According to PET-OMat-S (machine-learned potential), ordered In0.25Ga0.75Sb [#38] has a compression modulus of 42 GPa.